Computed values

Ni3PtFe3Mn (space group Cm, #8) (shear strain of +2.4% between the [010] and [001] directions) was studied in DFT (PBEsol) (remark: not the ground state), where its density of states N(E) averaged over approximately EF ± 0.2 eV equals 1.268 states/eV per atom, its spin polarization ratio near the Fermi energy equals 0.63 %, its largest on-site spin moment equals 2.516 μB, its strain energy per atom equals 2.027 meV/atom and its shear stress equals 2.365 GPa.
Within r2SCAN meta-GGA, Fe4Ir2GaSn (space group P-4m2) is found to have an E_form of -0.1 eV per atom.
Al2W5C3 (space group R-3m, #166) was studied in SevenNet-l3i5 (machine-learned potential), where its wavenumber of the lowest-lying optical phonon at the Brillouin zone centre (negative if imaginary) equals 12.05 cm-1.
A sheet of tin selenide (SnSe) was studied in DFT-LDA (remark: without LO-TO splitting), where its ω_max(Γ) equals 200 cm-1.